First-principles data

Cu (Fm-3m), As on Cu's site at the intrinsic stacking fault on (111)
functional: RPBE on r2SCAN geometries
remark: not checked against measurements
segregation energy at the site closest to the fault plane (negative = bound): -0.097 eV

gas-phase dissociative electron attachment e⁻ + SnMe3(OH) → SnMe2(OH)⁻ + CH3
functional: B2GP-PLYP-D3(BJ)//ωB97X-D3(BJ)
remark: not checked against measurements
0 K thermochemical threshold energy: 1.00 eV

dissociation step *CH₃N(CH₂)CH₃ → *N(CH₃)₂ + *CH₂ on the Al-terminated (001) facet of theta-phase CuAl₂
functional: harmonic transition-state theory on rev-vdW-DF2
remark: this method missed its lab check on barriers
200 °C forward rate constant, log10(k/s⁻¹): 3.7
300 °C forward rate constant, log10(k/s⁻¹): 5.5
400 °C forward rate constant, log10(k/s⁻¹): 6.8
log₁₀(k_−1/s⁻¹), reverse step, per site with θ = 1 for each reacting adsorbate, T = 300 °C: -3.8

bare RuAl(110) surface, B atom (bonded to 3 Cl) of intact adsorbed BCl3, coverage 1.00 × 10¹⁴ cm⁻²
functional: RPBE ΔSCF on r2SCAN+rVV10 geometries
remark: not checked against measurements; at best metastable, as a reacted form is lower
work-function-corrected B 1s binding energy shift vs. B with 3 bonded Cl neighbours in BCl₃ vapour (Φ of the adsorbate-free surface added): -3.66 eV

cubic diamond (C), substitutional Al atom, charge 0, spin 1/2, about C3v symmetry, nucleus: C with 4 C at 1.52 to 1.56 Å, 4.17 Å from the atom with the most spin, mean of 3 alike
functional: r2SCAN on HSE06 geometries
spin-up minus spin-down electron count in the atom's Voronoi cell: 0.012 electrons

amorphous HfO₂ with 6.7 OH per 100 Å² of surface, reaction C4H12NSi* + H2 → C4H13NSi + H* at a full inhibitor layer of bis(dimethylamino)dimethylsilane (bound by SiMe2(NMe2)2 + H* → SiC4H12N* + C2H7N; 1.7 per nm²), in-plane cell area 1.19 nm², pressure of the gas 10 Pa
functional: transition-state theory on rev-vdW-DF2//r2SCAN+rVV10
remark: r2SCAN+rVV10 missed its lab check on layers' densities and losses; from a constrained structure, not a true saddle; one patch of a glass that a learned potential made; with estimated vibrations
log k (base 10, k in s⁻¹) for the surface reaction from the adsorbed state at 250 °C: -16.1

the gas-phase dissociation YMeCl2⁻ → YCl2 + CH3⁻
functional: ωB97M-V//ωB97X-D3(BJ)
remark: not checked against measurements
D(0 K): 4.05 eV

Mn at the Σ3 (112)[11̄0] CTB in BCC Mo, 1.37 solute atoms/nm²
functional: RPBE
remark: the same calculation in r2SCAN missed its lab check
segregation energy at the most stable site, relative to the most stable site in bulk Mo (negative = bound): -0.11 eV

amorphous In-Ga oxide (In:Ga = 1:2), O atom (bonded to 2 In and 2 Ga; 3.08 Å from the defect) at an O vacancy holding one H (charge +1; as H on metal; the missing O was bonded to 2 In and 1 Ga; nearest metals Ga at 1.9 Å, In at 2.2 Å, In at 2.4 Å, Ga at 3.0 Å and Ga at 3.4 Å)
functional: LAK on r2SCAN geometries
remark: such values missed their lab check; a learned potential made the glass
¹⁷O quadrupolar coupling constant C_Q: -2.08 MHz

F-terminated m-HfO₂(1̄11) (18.3 F nm⁻²), reaction Hf* + 4 F* + 2 C2H6(g) → Hf vacancy + HfF2(C2H5)2(g) + 2 HF(g) at a top Hf atom (originally bonded to already come out onto the surface, 6.3 Å from its site, and has 6 F), 1.31 nm² cell of a rebuilt version of the surface
functional: RPBE//r2SCAN+rVV10
remark: r2SCAN+rVV10 missed its lab check on which materials etch; the surface has many rebuilt forms, and lower ones may exist; the surface is metastable, as it has a lower form
overall reaction energy per atom removed: 5.87 eV

pristine Ru(0001), reaction [C4H9S]* + Ta(NMe2)5 → NMe2* + [C4H9S]Ta(NMe2)4 (Ta(NMe2)5 = pentakis(dimethylamido)tantalum) at a full inhibitor layer of butanethiol (bound by BuSH → C4H9S* + ½ H2; 5.7 per nm²), less one molecule per cell,, simulation cell cross-section 1.57 nm²
functional: optB88-vdW//r2SCAN+rVV10
remark: not checked against measurements; a structure isn't fully relaxed; an inhibitor lifts off the surface, over an unknown barrier; from a constrained structure, not a true saddle
apparent activation energy relative to the separated reactants: 5.18 eV
activation energy Ea referenced to the adsorbed state: 6.15 eV

IrO₂ (P4₂/mnm, #136), neutral missing Ir atom, chemical potentials bounded by the elemental phases or spontaneous vacancy formation, competing compounds not considered
functional: r2SCAN meta-GGA
remark: not checked against measurements
defect formation energy (Ir-rich): 3.88 eV
defect formation energy (O-rich): 1.02 eV

wurtzite GaN with In on 33.3% of the cation sites, (0001) film at -1% biaxial strain, one quasi-random Ga32In16N48 cell, uniform polarization reversal through the layered hexagonal structure
functional: r2SCAN+rVV10
volume per cation at the transition state: 25.05 Å³
c/a ratio at the transition state: 1.666
calculated energy band gap (at the transition state): 1.65 eV

sinoite (Si₂ON₂), substitutional Cd impurity at the Si site
functional: DD-RSH-CAM
remark: a further charge may be stable
lowest thermodynamically stable charge state: -4 e

gas-phase dissociation BCl2(Me-amd)⁺ → BCl(Me-amd)⁺ + Cl, Me-amd: N,N'-dimethylacetamidinato
functional: ωB97M-V//ωB97X-D3(BJ)
remark: not checked against measurements
D(0 K): 1.51 eV

Cu monomer at an A step (square microfacet) on Al(111)
functional: r2SCAN+rVV10
remark: this method missed its lab check on metal adatoms
adatom adsorption energy at the lower step edge, referenced to the isolated atom (negative if bound): -4.112 eV

single interstitial K atom in a-GeO₂, net charge +1, mean of per-cell minimum-energy sites
functional: r2SCAN meta-GGA
remark: a learned potential made the glass
Bader charge on the K atom: 0.93 e
total magnetic moment: 0 μ_B

O_i in low-density a-InGaZnO₄ (ρ = 5.24 g/cm³), at a site where it rests at charge 0 as a peroxide ion, with O bonded to Ga at 1.86 Å, In at 2.18 Å, and O bonded to Zn at 2.02 Å, In at 2.18 Å, Fermi level at the conduction band minimum, against ½O2
functional: r2SCAN meta-GGA
remark: a learned potential made the glass; not checked against measurements, and a related check on crystals missed; a single hole may be bound too weakly; one site in one model
formation energy in charge state -1: 0.14 eV

ScAl₇N₈ (Cm, #8), substitutional Mo impurity at the Sc site, ordered phase of the alloy
functional: HSE06 hybrid DFT
remark: a charge may not be stable
lowest thermodynamically stable charge state: -2 e

H2O/2OH defect from one additional water molecule in amorphous In-Ga-Zn-O (cation composition 1:4:1), at a site beside a void where it rests at charge 0 as two hydroxyls, with O bonded to In at 2.10 Å, In at 2.20 Å, and O bonded to Zn at 1.97 Å, In at 2.16 Å, Fermi level at the conduction band minimum, against water vapour
functional: HISS
remark: a learned potential made the glass; not checked against measurements, and a related check on crystals missed; without dispersion; one site in one model
formation energy in charge state 0: -1.17 eV

amorphous mixed oxide of indium, gallium and zinc in the atomic proportions 2:2:1, O atom (bonded to 2 In, 1 Ga and 1 Zn; 3.93 Å from the defect) at interstitial H (charge +1; as a hydroxyl; nearest metals Ga at 2.5 Å, Ga at 2.5 Å, In at 2.6 Å, Ga at 2.7 Å and In at 3.1 Å)
functional: HSE06 on r2SCAN geometries
remark: such values missed their lab check; a learned potential made the glass; the sign means little, as η is near 1
¹⁷O quadrupolar coupling constant C_Q: 3.21 MHz

gas-phase dissociative electron attachment e⁻ + Si(nPr)F3 → Si(nPr)F2⁻ + F
functional: PBE0-D3(BJ)//ωB97X-D3(BJ)
remark: not checked against measurements
0 K thermochemical threshold energy: 5.27 eV

Ta(110) with adsorbed O₂ and no other surface species or termination layer, coverage 0.81 per nm², reacted: split into 2 × O (on Ta), 1 O-O bond opened
functional: r2SCAN+rVV10
Σq_Bader over the original adsorbate atoms: -2.53 e
Δφ upon adsorption: -0.16 eV
absolute net spin population of the adsorbate from Hirshfeld analysis: 0.00 μ_B

gas-phase dissociative electron attachment e⁻ + Si(tBu)Cl3 → Si(tBu)Cl2⁻ + Cl
functional: B2GP-PLYP-D3(BJ)//ωB97X-D3(BJ)
remark: not checked against measurements
0 K thermochemical threshold energy: 2.56 eV

wurtzite Al₀.₇₅Sc₀.₂₅N with 16.7% La on the cation sublattice, 0 GPa, one Al₂₈Sc₁₂La₈N₄₈ quasirandom supercell, spatially uniform +P to −P switching through P6_3/mmc
functional: HSE06 on r2SCAN+rVV10 geometries
remark: not checked against measurements
ΔEsw (switching barrier): 178.1 meV per formula unit

gas-phase reaction BiH2(SH) → BiH + H2S
functional: transition-state theory on r2SCAN-D4//PBE0-D3(BJ)
remark: not checked against measurements; the products need a change of spin
log10[k∞(200 °C)/s⁻¹]: 0.5
log10[k∞(300 °C)/s⁻¹]: 2.8
log10[k∞(400 °C)/s⁻¹]: 4.4

tetragonal (P42/nmc) ZrO2 with Sc on 3.12% of the cation sites and Ta on 3.12% of the cation sites, stress-free, one quasi-random Zr30ScTaO64 cell
functional: HSE06 hybrid DFT
remark: not checked against measurements
mean optical dielectric constant: 4.74

gas-phase reaction Bi(iPr)Cl2 → BiCl2 + iPr
functional: CCSD(T)//PBE0-D3(BJ)
remark: not checked against measurements
bond dissociation enthalpy, ΔH_298: 200.8 kJ/mol

amorphous mixed oxide of indium, gallium and zinc in the atomic proportions 1:2:1, O atom (bonded to 1 In and 2 Ga; 2.83 Å from the defect) at interstitial H (charge -1; as a hydroxyl; nearest metals Ga at 2.4 Å, In at 2.5 Å, Ga at 2.8 Å, Ga at 2.9 Å and In at 3.0 Å)
functional: r2SCAN meta-GGA
remark: such values missed their lab check; a learned potential made the glass; it may ionize in a larger cell; metals trap two of the electrons, and in HSE06 such forms are almost never as stable as charge +1; includes a lasting rearrangement of the glass
¹⁷O quadrupolar coupling constant C_Q: 5.13 MHz
ηQ: 0.15

second transition state in the aqueous cleavage of the Si-Si bond of Si(SiH3)(NH2)(OH)-SiH3 (a cluster model of silicon with nitrogen) by water, 3 further explicit waters, in pure water, associative path; at this point: Si-Si breaks and H transfer
functional: B3LYP-D4/C-PCM
d(Si–Si) for the bond to the leaving group: 3.365 angstrom
imaginary frequency magnitude: 80 cm-1

the gas-phase oxidative addition Ir(acac) + SiH2Cl2 → Ir(SiH2Cl)(acac)Cl, acac: acetylacetonate
functional: r2SCAN-D4//ωB97X-D3(BJ)
remark: the same calculation in ωB97M-V missed its lab check on transition metals' reaction enthalpies
enthalpy change from reactants to products at 298 K: -257.1 kJ/mol

the reactant complex of the gas-phase abstraction Ir(acac)(cod) + OH → Ir(CH3C(O)CHC(CH2)O)(cod) + H2O, doublet; acac: acetylacetonate, cod: 1,5-cyclooctadiene
functional: ωB97M-V//ωB97X-D3(BJ)
remark: not checked against measurements
relative enthalpy at 298 K (vs. separated reactants): -156.6 kJ/mol